formula & space group & functional & volume [Å³/atom] \\
\hline
CaY2Pd4Ga2 & C2/m & r²SCAN & 20.6 \\
ScMgIrPt intermetallic & #216 & r²SCAN & 16.0 \\